Within r2SCAN, K impurity in TaSi2 (P6_222) (rich limits set by the pure elements or spontaneous vacancies, ignoring other compounds) (remark: this method missed its lab check) is found to have an activation energy for Si-vacancy-mediated diffusion at equilibrium under Ta-rich conditions, referenced to the most stable site of 1.76 eV and an equilibrium activation energy for diffusion by the Si vacancy mechanism, relative to its most stable site (Si-rich limit) of 3.38 eV.
Sb impurity in NiSi (Pnma) (rich limits set by the pure elements or spontaneous vacancies, ignoring other compounds) was studied in RPBE on r2SCAN geometries (remark: the same calculation in r2SCAN missed its lab check; this route is in doubt), where its activation energy for Si-vacancy-mediated diffusion at equilibrium under Ni-rich conditions, referenced to the most stable site equals 1.46 eV and its equilibrium activation energy for diffusion by the Si vacancy mechanism, relative to its most stable site (Si-rich limit) equals 2.38 eV.
Within optB86b-vdW on r2SCAN geometries, Ca impurity in NbSi2 (P6_222) (rich limits set by the pure elements or spontaneous vacancies, ignoring other compounds) (remark: the same calculation in r2SCAN missed its lab check) is found to have an activation energy for Si-vacancy-mediated diffusion at equilibrium under Nb-rich conditions, referenced to the most stable site of 2.09 eV and an equilibrium activation energy for diffusion by the Si vacancy mechanism, relative to its most stable site (Si-rich limit) of 4.78 eV.
Within optB86b-vdW on r2SCAN geometries, In impurity in NiSi2 (Fm-3m) (rich limits set by the pure elements or spontaneous vacancies, ignoring other compounds) (remark: the same calculation in r2SCAN missed its lab check; this route is in doubt) is found to have an activation energy for Si-vacancy-mediated diffusion at equilibrium under Ni-rich conditions, referenced to the most stable site of 1.10 eV and an equilibrium activation energy for diffusion by the Si vacancy mechanism, relative to its most stable site (Si-rich limit) of 1.59 eV.